Simulation summary

[HfF(OH)2(H2O)4]⁺ cation in water, pentagonal-bipyramidal geometry, singlet state / B3LYP-D4/C-PCM with no outer waters / hafnium–fluorine bond length: 2.002 angstrom / hafnium–hydroxide bond length: 2.008 angstrom / r_min(Hf–O_water): 2.282 angstrom / greatest hafnium–oxygen bond length to an aqua ligand: 2.341 angstrom